DFT results

[harmonic transition-state theory on RPBE//rev-vdW-DF2] reaction Me-amd* + O* → CH3NC(CH2)NCH3* + OH* on Ru(10-11), Me-amd: N,N'-dimethylacetamidinate (remark: the barrier may be too low, as DFT didn't follow the whole path): log10 of the forward rate coefficient in s⁻¹ per surface site at 200 °C, for unit coverages of the reactants = -1.8, log10 of the forward rate coefficient in s⁻¹ per surface site at 300 °C, for unit coverages of the reactants = 0.6, log10 of the forward rate coefficient in s⁻¹ per surface site at 400 °C, for unit coverages of the reactants = 2.4, log10 of the reverse rate coefficient in s⁻¹ per surface site at 300 °C, for unit coverages of the reacting species = 5.8
[harmonic transition-state theory on optB88-vdW//rev-vdW-DF2] Langmuir–Hinshelwood step SiCH3(a) + H(a) → CH4(a) + Si(a) on the Ni-terminated (100) face of delta-phase Ni2Si (cell edges ordered b < a < c) (remark: the same calculation in rev-vdW-DF2 missed its lab check on barriers): log10 of the forward rate coefficient in s⁻¹ per surface site at 200 °C, for unit coverages of the reactants = -8.7, log10 of the forward rate coefficient in s⁻¹ per surface site at 300 °C, for unit coverages of the reactants = -4.9, log10 of the forward rate coefficient in s⁻¹ per surface site at 400 °C, for unit coverages of the reactants = -2.2
[harmonic transition-state theory on optB88-vdW//rev-vdW-DF2] the reaction C2* → 2 C* on Al/Ni-terminated NiAl(110) (remark: the same calculation in rev-vdW-DF2 missed its lab check on barriers; a much lower path may exist): log10(k1/s⁻¹), forward step, T = 200 °C = -8.0, log10(k1/s⁻¹), forward step, T = 300 °C = -4.3, log10(k1/s⁻¹), forward step, T = 400 °C = -1.7, log10 of the reverse rate coefficient in s⁻¹ per surface site at 300 °C, for unit coverages of the reacting species = -1.4
[harmonic transition-state theory on optB88-vdW//rev-vdW-DF2] cleavage of acac* into CH3CCHC(CH3)O* and O* on Co/Si-terminated CoSi(100), acac: acetylacetonate (remark: the same calculation in rev-vdW-DF2 missed its lab check on barriers; the barrier may be too low, as DFT didn't follow the whole path): log10(k1/s⁻¹), forward step, T = 200 °C = 3.4, log10(k1/s⁻¹), forward step, T = 300 °C = 4.9, log10(k1/s⁻¹), forward step, T = 400 °C = 6.0, log10 of the reverse rate coefficient in s⁻¹ per surface site at 300 °C, for unit coverages of the reacting species = 4.9
[harmonic transition-state theory on optB88-vdW//rev-vdW-DF2] elementary step HI(ads) + Br(ads) → HBr(ads) + I(ads) on Mo(110) (remark: the same calculation in rev-vdW-DF2 missed its lab check on barriers): log10 of the forward rate coefficient in s⁻¹ per surface site at 200 °C, for unit coverages of the reactants = 10.7, log10 of the forward rate coefficient in s⁻¹ per surface site at 300 °C, for unit coverages of the reactants = 11.0, log10 of the forward rate coefficient in s⁻¹ per surface site at 400 °C, for unit coverages of the reactants = 11.2, log10 of the reverse rate coefficient in s⁻¹ per surface site at 300 °C, for unit coverages of the reacting species = 11.9
[harmonic transition-state theory on rev-vdW-DF2] reaction of adsorbed WOF4 with adsorbed AlH2 to form adsorbed WOF3 and AlH2F on W(110) (remark: this method missed its lab check on barriers): log10 of the forward rate coefficient in s⁻¹ per surface site at 200 °C, for unit coverages of the reactants = 9.7, log10 of the forward rate coefficient in s⁻¹ per surface site at 300 °C, for unit coverages of the reactants = 10.1, log10 of the forward rate coefficient in s⁻¹ per surface site at 400 °C, for unit coverages of the reactants = 10.4, log10 of the reverse rate coefficient in s⁻¹ per surface site at 300 °C, for unit coverages of the reacting species = -5.3
[harmonic transition-state theory on rev-vdW-DF2] RhF6_ads + H_ads → RhF5_ads + HF_ads over MnP-type RhSi(011) with Si termination (cell axes b < a < c) (remark: this method missed its lab check on barriers; only an estimate, as no saddle converged; further bonds break past the saddle): log10 of the forward rate coefficient in s⁻¹ per surface site at 200 °C, for unit coverages of the reactants = 1.0, log10 of the forward rate coefficient in s⁻¹ per surface site at 300 °C, for unit coverages of the reactants = 3.2, log10 of the forward rate coefficient in s⁻¹ per surface site at 400 °C, for unit coverages of the reactants = 4.7, log10 of the reverse rate coefficient in s⁻¹ per surface site at 300 °C, for unit coverages of the reacting species = -8.2
[harmonic transition-state theory on RPBE//rev-vdW-DF2] CH3CC* → CH2CC* + H* on Al/Rh-terminated RhAl(110): log10(k1/s⁻¹), forward step, T = 200 °C = 0.9, log10(k1/s⁻¹), forward step, T = 300 °C = 3.0, log10(k1/s⁻¹), forward step, T = 400 °C = 4.5, log10 of the reverse rate coefficient in s⁻¹ per surface site at 300 °C, for unit coverages of the reacting species = 7.5